Simulation summary

Q: What does RPBE at r²SCAN's lattice give for an O–Zn defect pair (O_i–Zn_Si) in Si (silicon) (charge 0, C2v symmetry, local vibrational mode: the only one)?
A: The harmonic frequency calculated in the 64-atom host supercell with one k-point is 727 cm-1.

Q: What does PBEsol give for the band of the Si-O stretch of OH bonded to Si (mixed with the bend of OH bonded to Si; motion of the slab's own bonds; 4 modes per cell) at the reacting site before the step O-H* + Si(nPr)(OMe)3 → O-Si(nPr)(OMe)2* + MeOH on SiO2(101) (α-cristobalite, 4.9 single silanols/nm²) (in-plane cell area of 1.6 nm²) (remark: such values missed their lab check in r2SCAN+rVV10)?
A: The intensity-weighted ⟨ν̃_harm⟩ is 895 cm-1.